compound  case  theory  remark  result
OH-terminated amorphous SiO2 (4.1 OH nm⁻²)  reaction CoCp(CO)2 → Co(C5H5)(CO)* + CO (CoCp(CO)2 = dicarbonyl(cyclopentadienyl)cobalt), in-plane cell area 1.45 nm²  HSE06-D3(BJ)//r²SCAN+rVV10  r2SCAN+rVV10 missed its lab check on barriers; one patch of a glass that a learned potential made; the slab has a lower form  transition-state energy relative to the adsorbed state 2.04 eV; ΔE‡ relative to the separated reactants 1.10 eV
H-covered Si(001)-(2×1) with rebonded SB step edges, apart from the reacting sites  reaction AsCl3(g) → AsCl2* + Cl* (dissociative adsorption) at two neighbouring rebonded atoms at a step's foot (bare Si and bare Si), in-plane supercell area 4.73 nm²  r²SCAN+rVV10  this method missed its lab check on barriers; no saddle was found; the barrier from the intact adsorbed state is unknown  E_act, measured from the start of the reaction coordinate 0.00 eV